reaction Rh(Me-amd)(CO)2* → Rh(Me-amd)(CO)* + CO* on Rh(111) precovered with 5.1 C2H5 per nm², 1.57 nm² cell, Me-amd: N,N'-dimethylacetamidinate by harmonic transition-state theory on optB88-vdW//rev-vdW-DF2 (remark: the same calculation in rev-vdW-DF2 missed its lab check on clean surfaces' barriers; a ligand is bound by another atom than usual; may be too fast, as any rise to the separated fragments isn't counted) => log10 k_f(200 °C) in s⁻¹ 12.4, log10 k_f(300 °C) in s⁻¹ 12.6, log10 k_f(400 °C) in s⁻¹ 12.7